First-principles data

Task: estimate the OFR2 result for C8CrMo4NbW2 in Cm (remark: doubtful: it includes the strain energy of another functional's geometry).
Answer: mixing energy relative to WMo2CrC4 and WMo2NbC4 in the Imm2 structure 3.943 meV atom⁻¹